Within r2SCAN+rVV10 with HSE06 band edges, the aluminum nitride (10-10)/copper indium oxide (01-12) interface is found to have a valence-band offset (AlN minus CuInO2) of -0.78 eV and a conduction-band offset (AlN minus CuInO2) of 3.18 eV.
the zinc selenide (110)/arsenic telluride (201) interface was studied in r2SCAN+rVV10 with HSE06 band edges, where its valence-band offset (ZnSe minus As2Te3) equals -0.85 eV and its conduction-band offset (ZnSe minus As2Te3) equals 0.82 eV.
Within r2SCAN+rVV10 with dielectric-dependent hybrid r2SCAN band edges, the copper aluminum ditelluride (110)/gallium antimonide (110) interface is found to have a valence-band offset (CuAlTe2 minus GaSb) of -0.65 eV.
Within r2SCAN+rVV10 with HSE06 band edges, the SrN2O6(110)/silicon carbide (110) (F-43m) interface is found to have a valence-band offset (SrN2O6 minus SiC) of -3.70 eV and a conduction-band offset (SrN2O6 minus SiC) of -0.14 eV.
Within r2SCAN+rVV10 with HSE06 band edges, the calcium chromate (101)/gallium arsenide (110) interface is found to have a valence-band offset (CaCrO4 minus GaAs) of -3.37 eV and a conduction-band offset (CaCrO4 minus GaAs) of -1.12 eV.
the trigonal germanium dioxide (10-11)/Sr4P2O(001) interface was studied in r2SCAN+rVV10 with HSE06 band edges, where its valence-band offset (GeO2 minus Sr4P2O) equals -3.79 eV and its conduction-band offset (GeO2 minus Sr4P2O) equals -0.26 eV.
Within hybrid DFT (HSE06), the magnesium germanium arsenide (001)/cadmium tin phosphide (100) interface, lattice match 3 (remark: not checked against measurements) is found to have a valence-band offset (MgGeAs2 minus CdSnP2) of 0.23 eV and a conduction-band offset (MgGeAs2 minus CdSnP2) of 0.55 eV.
the TlAgTe(101)/OsAl2(101) interface was studied in r2SCAN+rVV10 with HSE06 band edges, where its valence-band offset (TlAgTe minus OsAl2) equals -0.68 eV and its conduction-band offset (TlAgTe minus OsAl2) equals -0.83 eV.